uncovered (0001) face of titanium, surface Ti atom (bonded to 9 Ti, and to 2 C and 2 O of the adsorbate; 0.3 Å above the adsorbate-free surface's top heavy atom) beside reacted Mo(CO)6 (split into C4MoO4 (on Ti), C (on Ti), O (on Ti) and CO (on Ti)), adsorbate coverage of 0.84 per nm² by PBEsol ΔSCF on r2SCAN+rVV10 geometries (remark: its lab check passed, but had no case like this; other products may be lower) → core-level Ti 2p3/2 binding energy (from the Fermi level, calibrated to one measured line) 454.07 eV, core-level Ti 2p3/2 binding-energy shift (relative to the substrate's own line) 0.34 eV
clean (100) surface of TiN, surface Ti atom (bonded to 5 N, and to B of the adsorbate; level with the adsorbate-free surface's top heavy atom) beside the adsorbed product of the step B2H6 → H* + B2H5* (B2H6 dissociates at its B-H bond), adsorbate coverage of 0.86 per nm² by PBEsol ΔSCF on r2SCAN+rVV10 geometries (remark: its lab check passed, but had no case like this; its calibration, in a metal, may not carry over; the product may have lower forms) → core-level Ti 2p3/2 binding energy (from the Fermi level, calibrated to one measured line) 454.80 eV
hydroxylated anatase TiO2 (001) facet with 4.7 singly coordinated OH groups per nm², surface Ti atom (bonded to 5 O, and to O of the adsorbate; 1.4 Å below the adsorbate-free surface's top heavy atom) beside the adsorbed product of the step O-TiF3* + H2O → O-TiF2(OH)* + HF (earlier: TiF4 binds at O-H and loses F as HF), adsorbate coverage of 0.78 per nm² by PBEsol ΔSCF on r2SCAN+rVV10 geometries (remark: its lab check passed, but had no case like this; the real surface's full reconstruction is left out; its calibration, in a metal, may not carry over; the product may have lower forms; less sure for a transition metal in a compound) → core-level Ti 2p3/2 binding energy (from the vacuum level of the adsorbate-free surface, calibrated to one measured line) 462.98 eV